1. cuprite (cuprous oxide), Ta_Cu: HSE06 (remark: a charge may not be stable) highest stable charge 3 e
2. rutile GeO2 (P42/mnm), interstitial P: HSE06 (remark: a lower state may be missing; this method missed its lab check) highest stable charge 5 e, lowest stable charge 0.00 e
3. arsenic triselenide (As2Se3) (C2/m), H_Se, on the 4i site with 3 As neighbours at a mean 2.64 Å: HSE06 (remark: this method missed its lab check) highest stable charge 1 e, lowest stable charge -1 e
4. β-Ga2O3 (C2/m), interstitial As: HSE06 (remark: a lower state may be missing; this method missed its lab check) highest stable charge 5 e, lowest stable charge -1 e
5. hexagonal lanthanum oxide (P-3m1), Er_La: r2SCAN with HSE06 band edges (remark: the carriers may be the host's own; a charge may not be stable) highest stable charge 2 e
6. diamond-cubic germanium (Fd-3m), Cr_Ge: HSE06 (remark: a further charge may be stable; this method missed its lab check) highest stable charge 0.00 e, lowest stable charge -1 e
7. rhombohedral Sb2Te3 (R-3m), N on Te's site, on the 6c site with 3 Sb neighbours at a mean 3.00 Å: DD-RSH-CAM (remark: this method missed its lab check) highest stable charge 0.00 e, lowest stable charge -1 e
8. ordered In0.75Al0.25As (P-43m), Cr_i, an ordered alloy: r2SCAN+rVV10 with HSE06 band edges (remark: a lower state may be missing; a charge may not be stable; a further charge may be stable) highest stable charge 2 e